DFT results

* ScAuF6 [R-3, #148]: r2SCAN ΔHf -2.50 eV per atom
* FeCoSn2Si2 [C2, #5]: r2SCAN ΔHf 0.21 eV per atom